{"compound": "cubic C1 Fe2 Mo3 Si1", "space_group": "Fd-3m", "method": "r²SCAN", "shear modulus [GPa]": 151, "Young's modulus [GPa]": 381}
{"compound": "tetragonal Bi2 Fe1 O5", "space_group": "P4212", "method": "r²SCAN+U", "shear modulus [GPa]": 51, "Young's modulus [GPa]": 136}
{"compound": "orthorhombic Fe1 Si1 Ta1", "space_group": "Pnma", "method": "PBEsol", "shear modulus [GPa]": 130.5, "Young's modulus [GPa]": 334}
{"compound": "orthorhombic lanthanum yttrium oxide (LaYO3)", "space_group": "Ibca", "method": "r²SCAN", "shear modulus [GPa]": 51, "Young's modulus [GPa]": 136}
{"compound": "triclinic NiSO3·5H2O", "space_group": "P1", "method": "r²SCAN+rVV10", "shear modulus [GPa]": 20}
{"compound": "monoclinic CsMgCl3·6H2O", "space_group": "C2/c", "method": "r²SCAN", "shear modulus [GPa]": 9, "Young's modulus [GPa]": 22}
{"compound": "orthorhombic Fe1 Mo1 Si1", "space_group": "Cmcm", "method": "r²SCAN", "shear modulus [GPa]": 137, "Young's modulus [GPa]": 345}
{"compound": "monoclinic Mg3 Mo1 N4", "space_group": "P21/m", "method": "r²SCAN", "shear modulus [GPa]": 56, "Young's modulus [GPa]": 142}
{"compound": "orthorhombic Fe3 O8 V2", "space_group": "Cmce", "method": "r²SCAN+U", "shear modulus [GPa]": 48, "Young's modulus [GPa]": 126}
{"compound": "rhombohedral Ba2 Cr1 K1 O12 Ru2 Sr1 Ti1", "space_group": "R3m", "method": "r²SCAN", "shear modulus [GPa]": 56, "Young's modulus [GPa]": 148}
{"compound": "rhombohedral Cr1 K1 Se2", "space_group": "R-3m", "method": "r²SCAN+rVV10", "shear modulus [GPa]": 33, "Young's modulus [GPa]": 82}
{"compound": "cubic Cu6 Lu1 O8", "space_group": "Pm-3", "method": "r²SCAN+U", "shear modulus [GPa]": 30, "Young's modulus [GPa]": 84}
{"compound": "tetragonal Be9 Co2 Ge1", "space_group": "P-4m2", "method": "r²SCAN", "shear modulus [GPa]": 158, "Young's modulus [GPa]": 356}
{"compound": "tetragonal Ge1 Mg4 Ni2 O8", "space_group": "I4/mmm", "method": "r²SCAN+U", "shear modulus [GPa]": 110, "Young's modulus [GPa]": 269}
{"compound": "YRuO4", "space_group": "P2/c", "method": "r²SCAN", "shear modulus [GPa]": 71, "Young's modulus [GPa]": 183}
{"compound": "orthorhombic Ba2 Cu3 O7 Sr1", "space_group": "Pmmm", "method": "r²SCAN", "shear modulus [GPa]": 58, "Young's modulus [GPa]": 150}
{"compound": "trigonal Co1 Mn1 Ni2 Si2", "space_group": "P-3m1", "method": "r²SCAN", "shear modulus [GPa]": 93, "Young's modulus [GPa]": 240}
{"compound": "cubic Al1 Co4 Fe4 Mn1 Si3 Ti3", "space_group": "Fm-3m", "method": "r²SCAN", "shear modulus [GPa]": 132, "Young's modulus [GPa]": 330}
{"compound": "baddeleyite-type lutetium oxyfluoride", "method": "r²SCAN", "shear modulus [GPa]": 62, "Young's modulus [GPa]": 163}
{"compound": "Hf2MoC3", "space_group": "P-3m1", "method": "r²SCAN", "shear modulus [GPa]": 207, "Young's modulus [GPa]": 498}
{"compound": "tetragonal Co8 In5 Ir2 Ti5", "space_group": "I4/m", "method": "r²SCAN", "shear modulus [GPa]": 86, "Young's modulus [GPa]": 218}
{"compound": "trigonal Li1 N1 Te1 Zr1", "space_group": "P3m1", "method": "r²SCAN+rVV10", "shear modulus [GPa]": 41, "Young's modulus [GPa]": 106}
{"compound": "LuScOsAu", "space_group": "P4/nmm", "method": "r²SCAN", "shear modulus [GPa]": 45.2, "Young's modulus [GPa]": 122}
{"compound": "Ag2CuVTe4", "space_group": "P-42m", "method": "r²SCAN+rVV10", "shear modulus [GPa]": 12, "Young's modulus [GPa]": 30}